Calculated properties

According to DFT-r2SCAN, NiBe4Zn in F-43m, cubic has a shear modulus of 143 GPa and a Young's modulus of 324 GPa.
According to DFT-r2SCAN, SrCaGe in Pnma, orthorhombic has a shear modulus of 24 GPa and a Young's modulus of 60 GPa.
According to DFT-r2SCAN, Co3Ga2Ge in Cmmm has a shear modulus of 79 GPa and a Young's modulus of 208 GPa.
According to DFT-r2SCAN, cubic Laves phase ThMg2 has a shear modulus of 21 GPa and a Young's modulus of 55 GPa.